Computed values

Compound & Symmetry & lab value & Method & Theoretical spin-orbit-corrected direct band-gap energy [eV] \\
\hline
KNaPo & Pnma & - & r²SCAN+rVV10 & 1.18 \\
ULa2Sr3N6 & C2/m, No. 12 & - & r2SCAN & 1.28 \\
InBa2KI6 & R3, No. 146 & - & r²SCAN+rVV10 & 3.48 \\
AuLaOTe & P4/nmm, No. 129 & - & r2SCAN & 1.05 \\
Sr2Cu2ThSe5 & C2/m & - & r²SCAN+rVV10 & 1.02 \\
SnInRbF6 & P312, No. 149 & - & r2SCAN & 4.25 \\
PbCsPSe4 & Pnma, No. 62 & band gap = 2.08 eV (orthorhombic) & r²SCAN+rVV10 & 1.77 \\
InBiNa2O4 & P2/m, No. 10 & - & r2SCAN & 2.35 \\